Computed values

We ran ωB97M-V//ωB97X-D3(BJ) on gaseous SnF(dmamp) (name: (1-dimethylamino-2-methyl-2-propoxo)fluorotin) and found that its Sn 5p character of the excess-electron orbital in the rearranged anion is 89 %, its O 2p character of the excess-electron orbital in the rearranged anion is 4 % and its rms radius of the added electron's orbital after rearrangement of the anion is 2.2 Å.
We ran ωB97M-V//ωB97X-D3(BJ) on gaseous Sn(OH)(dmamp) (name: (1-dimethylamino-2-methyl-2-propoxo)(hydroxo)tin) and found that its Sn 5p character of the excess-electron orbital in the rearranged anion is 90 %, its O 2p character of the excess-electron orbital in the rearranged anion is 6 % and its rms radius of the added electron's orbital after rearrangement of the anion is 2.2 Å.